First-principles data

Rh4NiZn, (100) slab, thickness: approx. 13 Å, indexing: ordered cell by HSE12s => theoretical energy gap 0.00 eV
Hf5Rh4Zn (P4/mmm) by HSE06 hybrid DFT => theoretical energy gap 0.00 eV
SrSbO2Cl (P2_1/m), (010) slab, d_slab = 6.2 Å by HSE06 hybrid DFT => theoretical energy gap 4.52 eV
NaFeH3 (P6_3/mmc) by r2SCAN meta-GGA => theoretical energy gap 0.00 eV
CoPt2Ni (R-3m) by HSE06 hybrid DFT => theoretical energy gap 0.00 eV
V2RhPt3 (Pmm2), (110) slab, d_slab = 4.4 Å by WC => theoretical energy gap 0.00 eV
Sc3FeGa3Sn2 (P-62m), (10-10) slab, d_slab = 18.0 Å by DFT-LDA => theoretical energy gap 0.00 eV
KO3Br (R3m), (11-20) slab, d_slab = 5.9 Å by HSE06@PBE => theoretical energy gap 6.06 eV
TaH2 (Fm-3m) by HSE06 hybrid DFT => theoretical energy gap 0.00 eV
Y6As2P3Bi (C2) by HSE06 hybrid DFT => theoretical energy gap 0.00 eV
Ba2Cu3O5 (Cmmm), (100) slab, d_slab = 7.9 Å by DFT-LDA => theoretical energy gap 0.00 eV
Hf7Ti5N16 (Pm) by DFT (PBEsol) => theoretical energy gap 0.63 eV
Ba2AuP (Fm-3m), (110) surface, 13.8 Å film by HSE06 hybrid DFT => theoretical energy gap 0.87 eV
ordered Mg0.5Zn0.5O (Pmmn), (100) slab, d_slab = 4.5 Å by HSE06 hybrid DFT => theoretical energy gap 1.10 eV [lab value: Mg0.5Zn0.5O (alloy): band gap 4.5 eV (film, metastable solid solution)]
Ti8V4PdAu3 (Cm) by HSE12s => theoretical energy gap 0.00 eV
InAl3BAs5 (R3m), (11-20) surface, 5.9 Å film by HISS => theoretical energy gap 0.79 eV